| Compound | Case | Method | Remark | Charge transition level above the a-InGaZn4O7 VBM for +1 → +2, at the fixed geometry of the initial charge state [eV] | Reorganisation energy released in charge state +2 after vertical charge transition from +1 [eV] | Mass-weighted distortion ΔQ (+2/+1) [amu^½ Å] |
|---|---|---|---|---|---|---|
| vacant O site near the boundary between non-crystalline HfO2 and non-crystalline InGaZn4O7 | interface 2, depth 5.1 Å into a-InGaZn4O7, CN(Ga) = 2, CN(Zn) = 2 | HSE06 | one site in one model; one charge is only metastable; the defect moves or rebonds away from this site; a lower structure may be missing; this method missed its lab check; includes rebonding | 0.98 | 3.39 | 16.4 |